Simulation summary

At the HSE06-D3//r²SCAN+rVV10 level, O3 adsorbed on α-cristobalite SiO2(101) with 2.4 OSiMe3 and 2.4 OH per nm² (coverage 0.61 per nm², intact) (remark: not checked against measurements; one of several forms of this termination; at best metastable, as a reacted form is lower in r2SCAN+rVV10) shows an electronic adsorption energy ΔE_ads, exothermic negative of -0.27 eV. At the HSE06 (relaxed in HSE06) level, F_O in amorphous In-Ga-Zn-O (In:Ga:Zn = 2:1:3) (averaged over sites, EF = CBM, ½F2 and ½O2 references) (remark: a learned potential made the glass; not checked against measurements) shows a formation energy in charge state +1 of -1.16 eV. At the r²SCAN-D4//PBE0-D3(BJ) level, the gas-phase reaction NbF5(OMe2) → NbF5 + Me2O (remark: not checked against measurements) shows a BDE at 298 K of 91.6 kJ/mol. According to scalar-relativistic ωB97M-V, a pair of neutral O and Cr atoms in vacuum (spin treatment: unrestricted, state: lowest found) (remark: unlike r2SCAN's) has a net number of unpaired spins at a separation of 0.125 Å of 0.00, a net number of unpaired spins at a separation of 0.15 Å of 0.00, a net number of unpaired spins at a separation of 1.2 Å of 2 and a net number of unpaired spins at a separation of 1.3 Å of 2. According to ωB97X-D3(BJ), gaseous Ge(SH)3 (name: tris(sulfanyl)germanium) has a ZPVE of 0.788 eV, a lowest normal-mode frequency (harmonic) of 104 1/cm and a maximum harmonic vibrational wavenumber of 2747 1/cm. According to LAK on r²SCAN geometries, an O atom (bonded to 3 In and 1 Zn; 3.24 Å from the defect) at an O vacancy holding one H (charge -1; as H on metal; the missing O was bonded to 1 In, 1 Ga and 1 Zn; nearest metals In at 1.7 Å, In at 2.0 Å, In at 2.3 Å, Zn at 2.3 Å and Zn at 3.7 Å) in amorphous oxide with a metal composition of In:Ga:Zn = 5:1:6 (remark: such values missed their lab check; a learned potential made the glass; the structure isn't a minimum in HSE06; metals trap two of the electrons, and in HSE06 such forms are almost never as stable as charge +1) has a C_Q(¹⁷O) of -2.18 MHz. According to r²SCAN+rVV10//rev-vdW-DF2, the reaction MoO(NH)(OH)Cl* → MoO(NH)Cl* + OH* on Mo/N-terminated β-Mo2N(001) (remark: the same calculation in rev-vdW-DF2 missed its lab check) has an intrinsic activation energy of the surface step, from the adsorbed reactant of 1.03 eV. At the DFT-PBEsol level, aluminum substituting for silicon at the Σ5 (310)[001] symmetric tilt grain boundary in fluorite NiSi2 (1 solute atom per 0.92 nm²) (remark: not checked against measurements; the fracture surfaces are metastable; the cut leaves faces that lie above the crystal's plain ones) shows a free-surface minus interface segregation energy per solute atom (Rice-Wang, negative = embrittling), with the most stable site on either fracture surface of 0.23 eV. According to transition-state theory on HSE06-D3(BJ)//r²SCAN+rVV10, the etch step *HfCl3 + HF(g) → *HfCl3-F + H (on 1 O) (HF splitting its H-F bond) on chlorinated monoclinic HfO2(-111), with 2.3 terminal Cl and 6.9 bridging Cl per nm² (1.31 nm² cell) (remark: not checked against measurements; includes the strain of a crowded layer) has a log10 of the rate in s⁻¹ at which a free site reacts over the barrier with the gas at 1 Torr, 25 °C of -11.1, a log10 of the rate in s⁻¹ at which a free site reacts over the barrier with the gas at 1 Torr, 250 °C of -5.4, a log10 of the rate in s⁻¹ at which a free site reacts over the barrier with the gas at 1 Torr, 600 °C of -2.3, a log10 of the first-order rate constant in s⁻¹ for reaction of the adsorbed reactant at 25 °C of -6.4, a log10 of the first-order rate constant in s⁻¹ for reaction of the adsorbed reactant at 250 °C of 1.3 and a log10 of the first-order rate constant in s⁻¹ for reaction of the adsorbed reactant at 600 °C of 5.4. According to PBEsol + a wind-force scattering model, the migration of a substitutional Si impurity atom into a neighboring V_Ir in iridium (Ir) [Fm-3m, No. 225] (d = 2.72 Å, Δ(x, y, z) = (0, 0.5, 0.5) in fractional coordinates) (remark: the same calculation in r2SCAN missed its lab check; its sign is often wrong in transition metals) has an electron-wind parameter K = ρZ_wind for I ∥ jump vector, counted negative when the wind drives the atom along the electron flow of 53 uOhm cm. At the RPBE//rev-vdW-DF2 level, the reaction NH2NH* → NH2N* + H* on W(110) (remark: not checked against measurements) shows a reaction energy with each species adsorbed separately of -0.63 eV. At the DFT (r2SCAN) level, Mo on Al's site in a stack of amorphous Al2O3 between Mo(110) electrodes with 6.2 more O per nm² (9.5 Å from the electrode's outer plane at interface 2, in the amorphous Al2O3, at a site bonded to 4 O, 8.9×10¹³ per cm²) (remark: one site in one model; includes a wider rearrangement of the stack; not checked against measurements) shows a formation energy at the electrode's Fermi level (against bcc Mo and fcc Al) of 5.63 eV. According to r²SCAN+rVV10, an inhibitor layer of bis(dimethylamino)dimethylsilane (bound by SiMe2(NMe2)2 + H* → SiC4H12N* + C2H7N) on hydroxylated monoclinic ZrO2(-111), with 4.5 bridging OH per nm² (1.33 nm² cell, 0.8 molecules per nm²) has a mean surface-adsorbate Si-O bond length of 1.61 Å, a mean surface-adsorbate N-Zr bond length of 2.56 Å, a mean Bader (QTAIM) charge of a molecule's largest adsorbed fragment of 0.88 e and a Δμz of the cell relative to the uninhibited surface, with z along the outward normal and positive meaning positive end outward of 0.40 e Å. At the PBE0-D3(BJ)/SMD//B3LYP-D4 level, the aqueous cleavage of the Si-C bond of Si(OH)3-CH2NH2 (a cluster model of a low-k film, as made or after a plasma) by F⁻ (3 further explicit waters, etchant at 1 mol/L, associative path) (remark: this method missed its lab check; the change with temperature is unreliable) shows a decadic logarithm of the Eyring–Polanyi rate per bond in s⁻¹ at 80 °C with etchant at 1 mol dm⁻³ of -5.3. According to optB88-vdW//rev-vdW-DF2, CH3OH(a) → CH2OH(a) + H(a) on the Ru(0001) facet (remark: not checked against measurements) has a reaction energy with each species adsorbed separately of -0.10 eV. At the HSE06 on r²SCAN geometries level, an O atom (bonded to 4 In; 3.98 Å from the defect) at an O vacancy holding one H (charge -1; as H on metal; the missing O was bonded to 2 In and 1 Zn; nearest metals In at 1.7 Å, In at 2.1 Å, Zn at 2.1 Å, In at 3.4 Å and In at 3.5 Å) in amorphous oxide with a metal composition of In:Ga:Zn = 4:2:3 (remark: such values missed their lab check; a learned potential made the glass; metals trap two of the electrons, and in HSE06 such forms are almost never as stable as charge +1; the sign means little, as η is near 1) shows a C_Q(¹⁷O) of 3.40 MHz. According to ωB97M-V/SMD//B3LYP-D4, the aqueous cleavage of the Ge-N bond of Ge(OH)3-NH2 (a cluster model of the oxidised surface of a nitride of Ge) by acid hydrolysis with H3O⁺ (3 further explicit waters, etchant at 1 mol/L, associative path) (remark: this method missed its lab check) has an E_elec(RC) rel. to isolated reactants of -85.3 kJ/mol, an Eel(TS1, Ge-O formation) − Eel(separated reactants) of -79.5 kJ/mol, a ΔEel (separated reactants → INT1 adduct) of -105.5 kJ/mol, a second-step (H transfer) transition-state electronic energy relative to the reactants at infinite separation of -88.1 kJ/mol, an electronic energy of the second reaction intermediate (adduct) measured from the reactants at infinite separation of -90.4 kJ/mol and a ΔEel of the Ge–N bond-breaking transition state TS3 vs. separated reactants of -50.4 kJ/mol. According to rev-vdW-DF2, the elementary step O2* → 2 O* on the Si termination of tetragonal MoSi2(112) at a precoverage of 7.3 O nm⁻² (supercell area of 1.24 nm²) (remark: this method missed its lab check on clean surfaces' barriers; the layer has a lower arrangement that the search missed; the surface itself rearranges; counts from the reactant's rearranged layer; the top may be too high, as its layer is in a higher form than the reactant's; may include a further rebuilding of the surface; any barrier to entering the layer is left out) has a transition-state energy referenced to the vapor-phase reactant of -3.13 eV. At the LC-ωPBE-D3(BJ)/SMD//B3LYP-D4 level, In–N bond cleavage in In(OH)2(H2O)-NH2 (a cluster model of InN) by H3PO4 in aqueous solution (3 additional explicit water molecules, 1 M etchant, pathway in which the metal first binds the incoming group) (remark: this method missed its lab check; includes the metal's uptake of water; the metal may hold too few waters) shows a G_rel of the reactant complex (RC) at 25 °C, with the infinitely separated reactants set to zero of -37.4 kJ/mol, an activation free energy from the separated reactants to the first transition state (In–O bond formation) at 25 °C of -27.9 kJ/mol, a relative free energy of the pre-cleavage intermediate carrying a new non-aqua ligand on the metal (25 °C, sum of isolated reactants set to zero) of -70.2 kJ/mol, a Gibbs free energy of TS2 (In–N bond cleavage) relative to the separated reactants at 25 °C of -6.4 kJ/mol and a ΔGPC relative to isolated reactants (T = 25 °C) of -48.3 kJ/mol. At the harmonic transition-state theory on r²SCAN+rVV10//rev-vdW-DF2 level, the reaction SiCl3CH2CHCH2* → CH2CHCH2* + SiCl3* on Si-terminated IrSi(011) (axes b < a < c) (remark: the same calculation in rev-vdW-DF2 missed its lab check on barriers) shows a log10 of the rate constant of the forward reaction in s⁻¹ at 200 °C of -3.1, a log10 of the rate constant of the forward reaction in s⁻¹ at 300 °C of -0.1, a log10 of the rate constant of the forward reaction in s⁻¹ at 400 °C of 2.0, a log10 of the reverse rate constant in s⁻¹ at 300 °C, per site at unit coverages of -12.4 and a log10 of the reaction probability per incident gas molecule at 300 °C of -5.8. At the r²SCAN + T-matrix and Boltzmann transport level, Zn on B's site in BN [F-43m] (charge -1, no free-carrier scattering, 1e20 defects/cm³) (remark: this method missed its lab check on dopants that give free carriers; the defect's scattering is probably a little low) shows a lattice thermal conductivity reduction at room temperature of 57 % and a thermal resistivity increment ΔW (300 K) of 1.7 m K/kW. At the PBE0-D3(BJ)//ωB97X-D3(BJ) level, gaseous MnCl(CO)5 (name: pentacarbonylchloromanganese) (remark: not checked against measurements; the double hybrid and the other functionals disagree; a ground state's spin is unsure) shows an adiabatic ionization potential of 8.52 eV. According to HSE06 on r²SCAN geometries, an O atom (bonded to 1 In, 1 Ga and 1 Zn at 1.83 to 2.10 Å) in a-InGaZnO4 cooled at a rate of 3 × 10¹² K/s (non-defective cell, melt-quench realization 4) (remark: such values missed their lab check; a learned potential made the glass) has a C_Q(¹⁷O) of 3.71 MHz. According to HSE06 + Boltzmann transport with a constant mean free path, ZrIrSn [P-62c, No. 190] (relaxed using the r2SCAN functional) (remark: not checked against measurements) has an orbital contribution to the transverse MR ratio (3-axis avg., B·λ = 100 T·nm) of 1.4 %, an orbital contribution to the transverse MR ratio (3-axis avg., B·λ = 1000 T·nm) of 54 %, an ordinary (orbital) longitudinal magnetoresistance averaged over three axes at a field–mean-free-path product of 100 T nm of 0.49 % and an ordinary (orbital) longitudinal magnetoresistance averaged over three axes at a field–mean-free-path product of 1000 T nm of 16 %. According to HSE06-D3(BJ)//r²SCAN+rVV10, a neutral Zn atom on Ga's site in clean (10-10) face of GaN (1.32 nm² supercell) (remark: r2SCAN+rVV10 missed its lab check; a carrier lies partly on the slab's underside) has an E_seg(6→surface), negative = favourable of -1.56 eV, an energy change on moving the atom from the sixth layer to the second layer of -0.18 eV, a segregation energy from the 6th to the 3rd atomic layer, negative if favorable of -0.47 eV and a segregation energy from the sixth to the fourth atomic layer, negative if favourable of -0.25 eV. At the rev-vdW-DF2 level, the reaction CH2N* → CH2* + N* on Al-terminated Al3Ti(110) shows a C-N bond length in the transition state (breaking bond) of 2.00 Å, a magnitude of the imaginary frequency at the transition state in the rigid-slab approximation of 484 1/cm, a net adsorbate charge at the transition state from Bader analysis of -2.74 e and a zero-point energy correction to the forward activation energy of -0.11 eV. At the harmonic transition-state theory on optB88-vdW//rev-vdW-DF2 level, CHCHCHCH(a) → CHCHCHC(a) + H(a) on the Mo(110) facet (remark: the same calculation in rev-vdW-DF2 missed its lab check on barriers) shows a log10 of the rate constant of the forward reaction in s⁻¹ at 200 °C of 8.4, a log10 of the rate constant of the forward reaction in s⁻¹ at 300 °C of 9.3, a log10 of the rate constant of the forward reaction in s⁻¹ at 400 °C of 9.9 and a log10 of the reverse rate constant in s⁻¹ at 300 °C, per site at unit coverages of 5.4. At the B3LYP-D4/C-PCM level, the intermediate in the aqueous cleavage of the Si-Si bond of Si(SiH3)3-SiH3 (a cluster model of silicon) by OH⁻ (3 further explicit waters, etchant at 1 mol/L, direct path with no adduct; at this point: with the bond broken and a new group on the center) shows a Si–Si distance to the leaving group of 2.937 Å, a new Si–O bond length of 1.752 Å and an angle between the newly formed bond and the leaving-group bond of 177 degrees. According to DFT (r2SCAN), polar orthorhombic (Pca21) Hf0.5Zr0.5O2 with Lu on 6.25% of the cation sites and compensating vacancies on 1.56% of the O sites (stress-free, one quasi-random Hf15Zr15Lu2O63 cell) (remark: not checked against measurements) has an a-axis lattice constant of 5.272 Å, a cell parameter b of 5.062 Å and a c-axis lattice parameter of 5.101 Å. According to PBE0-D3(BJ)/SMD//B3LYP-D4, breaking of the Ga–As bond in the GaAs model compound Ga(OH)2(H2O)-AsH2 by ethanoic acid under aqueous conditions (3 additional explicit water molecules, 1 M etchant, pathway in which the metal first binds the incoming group) (remark: this method missed its lab check; a lower path may exist; the metal has fewer neighbors than in many solids, so may react far more easily than its film; the metal may hold too few waters; ωB97M-V's barriers on metals are below measured ones) has an overall free-energy barrier ΔG‡ (25 °C, largest climb from the reactants or any earlier minimum) of 85.9 kJ/mol and a decadic logarithm of the Eyring–Polanyi rate per bond in s⁻¹ at 25 °C with etchant at 1 mol dm⁻³ of -2.2. According to ωB97M(2)//PBE0-D3(BJ), the gas-phase reaction MoOI4 → MoOI3 + I has a BDE at 298 K of 64.2 kJ/mol. According to DFT (r2SCAN), interstitial Si at the C core of the basal 30° Shockley partial in SiC [P63mc] (4H polytype, Burgers vector 1/3⟨1-100⟩, line along ⟨11-20⟩, glide plane (0001), core structure: glide set, with its core atoms paired along the line, one defect per 12.3 Å of line) has a lowest-energy site to core center distance (q = 0) of 1.1 Å and an excess Voronoi volume of its most stable site in the clean dislocation core, for charge state 0 of 2.3 %.